First-principles data

[r2SCAN on r2SCAN+rVV10 geometries] hydroxylated α-cristobalite SiO2(101) (single silanols, 4.9 OH/nm²), adsorbed product of the step O-SnCl* + Sb(SiMe3)3 → O-Sn(Sb(SiMe3)2)* + SiMe3Cl (earlier: SnCl2 binds at O-H and loses Cl as HCl), coverage 0.61 per nm² (remark: the product may have lower forms): change in vacuum level on adsorption (after minus before) = -0.36 eV
[r²SCAN] an extra Rh atom in amorphous MgAl2O4, mean over cells' lowest sites (remark: not checked against measurements; a learned potential made the glass): (3+/2+) CTL above the VBM = 0.78 eV, (2+/1+) CTL above the VBM = 1.47 eV, (1+/0) CTL above the VBM = 2.52 eV, (0/1−) CTL above the VBM = 2.81 eV
[CCSD(T)//ωB97X-D3(BJ)] gas-phase ion-pair formation e⁻ + GaMe2(nBu) → GaMe(nBu)⁺ + CH3⁻ + e⁻ (remark: not checked against measurements): reaction threshold energy from thermochemistry at 0 K = 8.82 eV
[HSE] monoclinic zirconium oxide, Cl–Sc defect pair (Cl_{O}–Sc_{Zr}), in its lowest form at each charge (remark: not checked against measurements): (0/1−) CTL above the VBM = 5.02 eV, linear pressure coefficient of ε(0/-1) − E_VBM = 8 meV/GPa, pressure coefficient of the (0/-1) transition level relative to the conduction band, as depth below the CBM = -11 meV/GPa
[HSE] m-hafnium dioxide, Mg–Si defect pair (Mg_{Hf}–Si_{Hf}), charge -1, spin 1/2, about C1 symmetry, nucleus: O with 1 Si at 1.83 Å and 2 Hf at 2.10 to 2.11 Å, 2.47 Å from the atom with the most spin (remark: this charge is never the stable one): atomic p spin population ρ_p (PAW sphere) = 0.015 electrons
[harmonic transition-state theory on r2SCAN+rVV10//rev-vdW-DF2] CHCHCHCHCHO* dissociation to CHCHCHCHCO* + H* at the (111) surface of platinum (remark: the same calculation in rev-vdW-DF2 missed its lab check on barriers): log10 k_fwd (s⁻¹) at 200 °C = 9.6, log10 k_fwd (s⁻¹) at 300 °C = 10.1, log10 k_fwd (s⁻¹) at 400 °C = 10.5, log10 of the backward rate constant in site⁻¹ s⁻¹ at 300 °C and unit coverages = 3.6
[r²SCAN] InGaZnO4 (amorphous), Ga atom (bonded to 4 O; 3.49 Å from the defect) at an O vacancy (charge +2; the missing O was bonded to 1 In, 1 Ga and 2 Zn; nearest metals Zn at 2.2 Å, Zn at 2.4 Å, Ga at 2.5 Å, In at 2.6 Å and Ga at 3.5 Å) (remark: such values missed their lab check; a learned potential made the glass): ⁷¹Ga QCC (C_Q) = -16.2 MHz, asymmetry η_Q of the quadrupole coupling tensor = 0.25
[HSE06-D3(BJ) on r2SCAN+rVV10 geometries] a bilayer of ZrSSe (S-Zr-Se from the bottom) on SnSe2 in AbC BaC stacking, sites lettered from the bottom, anions in capitals, strained to a common lattice (remark: not checked against measurements; sensitive to the layer spacing, which this method didn't relax): stacking energy ΔE_stack relative to the AbC AcB registry = -16.11 meV per unit cell
[r2SCAN+rVV10] a free-standing (001) film of 10 cation layers cut from rutile (P42/mnm) GeO2, 2×2 cell, with 8 H2O taken up on each face per 78 Å² cell (remark: the same calculation in HSE06 missed its lab check; sensitive to the arrangement of H; the k-mesh can miss a band edge): IP (bulk VBM, average of both sides) = 6.27 eV
[r²SCAN] amorphous phase of In-Ga-Zn-O with 2:1:1 cation stoichiometry, O atom (bonded to 3 In; to 3 In and 1 Zn without the defect; 2.42 Å from the defect) at an O vacancy (charge +2; the missing O was bonded to 3 In and 1 Zn; nearest metals In at 2.2 Å, In at 2.4 Å, In at 2.4 Å, Zn at 2.9 Å and Ga at 3.5 Å) (remark: such values missed their lab check; a learned potential made the glass; includes a lasting rearrangement of the glass): ¹⁷O quadrupole coupling constant (C_Q) = 5.96 MHz, asymmetry η_Q of the quadrupole coupling tensor = 0.32
[RPBE on r2SCAN geometries] rhodium monosilicide in Pnma, Cr dissolved, rich limits set by the pure elements or spontaneous vacancies, ignoring other compounds (remark: not checked against measurements): equilibrium interstitial diffusion activation energy Q in the Rh-rich limit, measured from its lowest-energy site = 2.74 eV, equilibrium interstitial diffusion activation energy Q in the Si-rich limit, measured from its lowest-energy site = 3.98 eV
[B2GP-PLYP-D3(BJ)//ωB97X-D3(BJ)] gas-phase dissociative ionization e⁻ + Zr(NHMe)(NMe2)3 → Zr(NHMe)(NMe2)2 + NMe2⁺ (rearranged) + 2 e⁻ (remark: not checked against measurements): reaction threshold energy from thermochemistry at 0 K = 9.57 eV
[B3LYP-D4/C-PCM] W-O bond-breaking step in wet etching of WO3 (modeled by the WO2(OH)-OWO2OH cluster) by liquid water, 3 further explicit waters, in pure water, hydrolysis (remark: this method missed its lab check; the metal has fewer neighbors than in many solids, so may react far more easily than its film; the metal may hold too few waters; ωB97M-V's barriers on metals are below measured ones; forms with a further bridge, which can be much lower, were left out): G(top) − G(bottom) at 25 °C for the two points that set the ωB97M-V barrier = 27.6 kJ mol⁻¹
[LAK ΔSCF on r2SCAN geometries] amorphous In-Ga-Zn oxide (In:Ga:Zn = 2:1:2), O atom (neighbours Zn at 1.97 Å (which has 4 O), In at 2.04 Å (6 O), In at 2.09 Å (5 O)), defect-free, quenched sample 6 (remark: not checked against measurements; a learned potential made the glass): core-electron binding energy shift ΔCEBE of O 1s from the O mean in the defect-free film = -0.76 eV
[TASK] an O vacancy with added N near the interface of orthorhombic HfO2(100) on amorphous SiO2, 0.3 Å into the orthorhombic HfO2 from interface 1 (remark: one site in one model; a metastable level in HSE06; includes a wider rearrangement of the stack; the same calculation in HSE06 missed its lab check): trap level E_t(+2/+1) referenced to E_V of orthorhombic HfO2 = 1.63 eV, trap level E_t(+1/0) referenced to E_V of orthorhombic HfO2 = 0.78 eV
[LAK on r2SCAN geometries] amorphous Ga-Zn oxide (Ga:Zn = 2:1), O atom (bonded to 3 Ga at 1.84 to 1.91 Å), defect-free, quenched sample 3 (remark: such values missed their lab check; a learned potential made the glass): ¹⁷O quadrupole coupling constant (C_Q) = 4.49 MHz